HSE06 + spin-orbit coupling predicts that electron carriers in chalcopyrite In0.5Ga0.5P has a highest power factor normalised by the relaxation time at 300 K with a Seebeck coefficient of magnitude no less than 100 microvolts per K of 1.3 ×10¹⁰ W/(m K² s).

r²SCAN gives ZnMnAlS4 [Imma] (at 300 K) (remark: metallic, and in good metals electrons carry most of the heat; the lattice part leaves out scattering by electrons, so may be too high) a phonon thermal conductivity (κph) of 7.7 W m-1 K-1, an isotopically pure κph of 7.7 W m-1 K-1, a polycrystalline lattice thermal conductivity (100 nm grain size) of 4.3 W m-1 K-1, a thermal diffusivity due to phonons of 3.8 mm²/s, an isochoric heat capacity per unit volume of 2.03 MJ/(m³ K) and a heat-capacity-weighted relative anharmonic linewidth (% of phonon frequency) of 1.9.

r2SCAN+U predicts that LaCrSbO6 [Cc, monoclinic] (300 K) has a lattice thermal conductivity (κl) along [100] of 4.9 W m-1 K-1, a b-direction phonon thermal conductivity kph of 4.7 W m-1 K-1 and a lattice thermal conductivity κl in the c direction of 4.0 W m-1 K-1.

r2SCAN+rVV10 and r2SCAN gives BaZnSnS4 [Fdd2, orthorhombic] a 11 component of the elastic stiffness tensor in Voigt notation of 73.1 GPa, a 12 component of the elastic stiffness tensor in Voigt notation of 25.6 GPa, a 13 component of the elastic stiffness tensor in Voigt notation of 22.3 GPa, a 22 component of the elastic stiffness tensor in Voigt notation of 49.6 GPa, a 23 component of the elastic stiffness tensor in Voigt notation of 27.6 GPa and a 33 component of the elastic stiffness tensor in Voigt notation of 78.4 GPa.

PBEsol on HSE06 bands + spin-orbit coupling gives electron carriers in ordered Cd0.25Zn0.75Te [P-43m, cubic] a total density-of-states effective mass at 300 K of 0.12 mₑ, an effective density of states (300 K) of 0.10 ×10¹⁹ per cm³, a S (model, 1e18 cm⁻³, 300 K) of -210 μV/K, a modelled peak thermoelectric power factor at 300 K of 8.6 μW/(cm K²), an electronic dielectric constant of 7.30 and an εs of 10.0.

HSE06 + spin-orbit coupling predicts that electrons in HgZnSe2 [Pmn21] has a maximum S²σ/τ at 300 K of 1.1 ×10¹⁰ W/(m K² s), a maximum S²σ/τ at 600 K of 3.0 ×10¹⁰ W/(m K² s) and a maximum S²σ/τ at 900 K of 5.5 ×10¹⁰ W/(m K² s).

HSE06 + spin-orbit coupling predicts that ordered CdTe0.875Se0.125 [F-43m, cubic] has an intrinsic electrical conductivity divided by the relaxation time at 600 K of 6.5e-05 ×10¹⁸ per Ω m s and an intrinsic electrical conductivity divided by the relaxation time at 900 K of 0.0044 ×10¹⁸ per Ω m s.

r²SCAN gives ordered Ga0.2Al0.8P [Imm2, orthorhombic] a largest electro-optic tensor element rij of 1.07 pm/V, a largest EO figure of merit n³r of 22.9 pm/V and a max. EO figure of merit n³r/εr (εr parallel to the field) of 2.32 pm/V.

r2SCAN + spin-orbit coupling predicts that p-type transport in CaP7 [P2_1/c, monoclinic] (remark: The undoped crystal's own electrons and holes change the coefficient by 10 μV/K or more up to 10¹⁸ per cm³ at 900 K, and the second set's often at heavier doping and lower temperature too. Those values hang on the gap, and on giving electrons and holes the same relaxation time. r2SCAN usually makes a gap too narrow. HSE06 gives these bands a gap of 1.62 eV) has a S (300 K, doping 1e+18 cm⁻³) of 577 μV/K, a S (300 K, doping 1e+19 cm⁻³) of 380 μV/K, a S (300 K, doping 1e+20 cm⁻³) of 193 μV/K and a S (300 K, doping 1e+21 cm⁻³) of 52 μV/K.

When TiSi (Pnma) is measured, the linear thermal expansion coefficient is 8.8 10⁻⁶/K (293 to 643 K). r²SCAN gives FeB-type TiSi [Pnma] an average linear coefficient of thermal expansion (CTE) at 100 K of 2.9 ppm/°C, an average linear coefficient of thermal expansion (CTE) at 200 K of 6.5 ppm/°C, an average linear coefficient of thermal expansion (CTE) at 300 K of 7.9 ppm/°C, an average linear coefficient of thermal expansion (CTE) at 400 K of 8.6 ppm/°C, an average linear coefficient of thermal expansion (CTE) at 500 K of 8.9 ppm/°C and an average linear coefficient of thermal expansion (CTE) at 700 K of 9.3 ppm/°C.

r2SCAN + spin-orbit coupling gives p-type transport in ZnGaON [Pca2_1, orthorhombic] a S (600 K, doping 1e+18 cm⁻³) of 700 μV/K, a S (600 K, doping 1e+19 cm⁻³) of 502 μV/K, a S (600 K, doping 1e+20 cm⁻³) of 306 μV/K and a S (600 K, doping 1e+21 cm⁻³) of 132 μV/K.

r²SCAN predicts that La3InS6 [P2_12_12, orthorhombic] (300 K) has a median mean free path of heat carriers of 16 nm, a median vg (heat carriers) of 2.0 km s⁻¹ and a median heat-carrier lifetime of 8.6 ps.

r²SCAN gives MgP6N12H4 [Cmce, orthorhombic] a Mg RMS displacement per axis at 298 K of 0.082 Å, a P RMS displacement per axis at 298 K of 0.057 Å, a N RMS displacement per axis at 298 K of 0.073 Å and a H RMS displacement per axis at 298 K of 0.155 Å.

r²SCAN gives beta-hafnium oxide phosphate a Hf rms displacement from equilibrium along a, ⟨u_a²⟩^(1/2), at 298 K of 0.059 Å, a root-mean-square displacement of hafnium atoms along b at 298 K of 0.052 Å, a root mean square atomic displacement (Hf, ∥ c, 298 K) of 0.057 Å, a P rms displacement from equilibrium along a, ⟨u_a²⟩^(1/2), at 298 K of 0.063 Å, a root-mean-square displacement of phosphorus atoms along b at 298 K of 0.056 Å and a root mean square atomic displacement (P, ∥ c, 298 K) of 0.054 Å.

r2SCAN+U and HSE06 predicts that NiInGaO4 [Imma, orthorhombic] has an electronic dielectric constant of 4.02, an ε_ionic of 5.52, an index of refraction of 2.00, a refractive index anisotropy (Δn) of 0.034, a sub-bandgap reflectance of 0.112 and an electronic polarizability of 9.41 Å³ per formula unit.

r2SCAN+U gives CoCrWO6 [P4_2nm, tetragonal] a Co RMS displacement per axis at 298 K of 0.050 Å, a Cr RMS displacement per axis at 298 K of 0.053 Å, a W RMS displacement per axis at 298 K of 0.049 Å and an O RMS displacement per axis at 298 K of 0.066 Å.